DFT results

Within HSE06 with r2SCAN's spin-orbit shift, ZrSeS on MoSTe (remark: unreliable, as it has next to no gap) is found to have a theoretical band gap Eg of the bottom layer of 1.490 eV and a theoretical band gap Eg of the top layer of 1.376 eV.
a vertical SiH/copper tungsten sulfide heterostructure of monolayers was studied in HSE06 with r2SCAN's spin-orbit shift, where its theoretical band gap Eg of the bottom layer equals 2.485 eV and its theoretical band gap Eg of the top layer equals 2.907 eV.
a vertical indium monoselenide/W0.5Mo0.5S2 heterostructure of monolayers was studied in HSE06 with r2SCAN's spin-orbit shift, where its theoretical band gap Eg of the bottom layer equals 2.051 eV and its theoretical band gap Eg of the top layer equals 2.388 eV.
Within HSE06 with r2SCAN's spin-orbit shift, a vertical platinum ditelluride/hafnium disulfide heterostructure of monolayers (remark: unreliable, as it has next to no gap) is found to have a theoretical band gap Eg of the bottom layer of 2.007 eV and a theoretical band gap Eg of the top layer of 0.646 eV.
a vertical WTeSe/W0.75Mo0.25Se2 heterostructure of monolayers was studied in HSE06 with r2SCAN's spin-orbit shift, where its theoretical band gap Eg of the bottom layer equals 1.741 eV and its theoretical band gap Eg of the top layer equals 1.493 eV.
a vertical MoSSe/W0.25Mo0.75Te2 heterostructure of monolayers was studied in HSE06 with r2SCAN's spin-orbit shift, where its theoretical band gap Eg of the bottom layer equals 1.328 eV and its theoretical band gap Eg of the top layer equals 1.938 eV.
Within HSE06 with r2SCAN's spin-orbit shift, a vertical indium monoselenide/germanium monohydride heterostructure of monolayers is found to have a theoretical band gap Eg of the bottom layer of 1.952 eV and a theoretical band gap Eg of the top layer of 2.388 eV.
GaSe on MgAl2S4 was studied in HSE06 with r2SCAN's spin-orbit shift, where its theoretical band gap Eg of the bottom layer equals 3.018 eV and its theoretical band gap Eg of the top layer equals 2.983 eV.
ZrSeS on Mo0.75W0.25Se2 was studied in HSE06 with r2SCAN's spin-orbit shift, where its theoretical band gap Eg of the bottom layer equals 1.776 eV and its theoretical band gap Eg of the top layer equals 1.376 eV.
a vertical molybdenum diselenide/molybdenum disulfide heterostructure of monolayers was studied in HSE06 with r2SCAN's spin-orbit shift, where its theoretical band gap Eg of the bottom layer equals 2.074 eV and its theoretical band gap Eg of the top layer equals 1.795 eV.